First-principles data

Calculations on TaCl5 adsorbed on hydroxylated α-Al2O3(0001), with 15.3 bridging OH per nm² (coverage 0.73 per nm², intact) with HSE06-D3//r2SCAN+rVV10 (remark: not checked against measurements; a bond of the surface opens) yield an E_ad (negative values indicate attraction to the surface) of -1.66 eV.
Calculations on MeOH adsorbed on Si(100)-(2×1), with one OH and one H on each dimer, and every OH on the same side of the row (coverage 0.85 per nm², intact) with HSE06-D3//r2SCAN+rVV10 (remark: not checked against measurements) yield an E_ad (negative values indicate attraction to the surface) of -0.74 eV.